Within PET-OMat-S (machine-learned potential), monoclinic In₅P₂As₂Sb (Cm, No. 8) is found to have a formation energy from the elements of -0.19 eV per atom.